[HSE06 hybrid DFT] a Si vacancy with added 4 H near the interface of SiO2 on Si(001) (model 2), 2.7 Å into the Si from interface 1 (remark: one site in one model; includes a wider rearrangement of the stack; not checked against measurements): binding energy (positive if bound) relative to 4 separate atoms of interstitial H 7.0 Å into the Si (Fermi level at the VBM of Si) = 5.03 eV, binding energy (positive if bound) relative to 4 separate atoms of interstitial H 7.0 Å into the Si (Fermi level at mid-gap of Si) = 7.36 eV, binding energy (positive if bound) relative to 4 separate atoms of interstitial H 7.0 Å into the Si (Fermi level at the CBM of Si) = 6.23 eV